{"formula": "Ga6SbBi5", "sg": "Cm", "case": "-1.5% uniaxial deformation along [010]", "xc": "PET-MAD-S 1.6 (machine-learned potential)", "atomic volume [Å3/atom]": 31.4}
{"formula": "β-Sn3N4", "sg": "P63/m", "case": "-1.5% uniaxial strain along [0001]", "xc": "PET-MAD-S 1.6 (machine-learned potential)", "atomic volume [Å3/atom]": 16.6}
{"formula": "HgBe4SSe4", "sg": "Imm2", "xc": "r²SCAN+SOC", "atomic volume [Å3/atom]": 18.6}
{"formula": "ordered W0.5Mo0.5Al5", "sg": "P312", "xc": "PET-OMAD-S (machine-learned potential)", "atomic volume [Å3/atom]": 15.1}
{"formula": "intermetallic NbRuCo2", "sg": "Pmm2", "xc": "PBEsol", "atomic volume [Å3/atom]": 12.5}
{"formula": "hafnium molybdenum nitride (HfMo2N3)", "sg": "C2/m", "xc": "r2SCAN", "atomic volume [Å3/atom]": 10.6}
{"formula": "ordered In0.75Ga0.25N", "sg": "P3m1", "xc": "PET-OMat-S (machine-learned potential)", "atomic volume [Å3/atom]": 15.0}
{"formula": "ordered Si0.5Ge0.5", "sg": "P3m1", "xc": "optB88-vdW", "atomic volume [Å3/atom]": 21.9}
{"formula": "Hf2NbMo2C5", "sg": "I4/mmm", "xc": "PET-MAD-S 1.6 (machine-learned potential)", "atomic volume [Å3/atom]": 11.3}
{"formula": "WMoS2Se2", "sg": "P-6m2", "case": "(0001)-plane biaxial strain: -0.5%", "xc": "GFN1-xTB (tight binding)", "remark": "doubtful: it relaxed to a cell whose proportions differ from the given one's by over 8%", "atomic volume [Å3/atom]": 18.0}
{"formula": "Fe3Co", "sg": "Cmmm", "case": "-1.5% uniaxial strain along [010]", "xc": "MEAM (force field)", "atomic volume [Å3/atom]": 11.5}
{"formula": "ZrSnGe2O8", "sg": "Cmmm", "xc": "SCAN", "atomic volume [Å3/atom]": 10.9}
{"formula": "scandium indium oxide (ScInO3)", "sg": "R-3", "xc": "SevenNet-0 (machine-learned potential)", "atomic volume [Å3/atom]": 12.6}
{"formula": "intermetallic CoNi2Cu", "sg": "P3m1", "xc": "EAM (force field)", "atomic volume [Å3/atom]": 11.3}
{"formula": "Zr2PtNiGe2", "sg": "P-4m2", "xc": "PBEsol", "atomic volume [Å3/atom]": 17.9}
{"formula": "MnAu2", "sg": "I4/mmm", "xc": "vdW-DF-cx", "atomic volume [Å3/atom]": 16.2}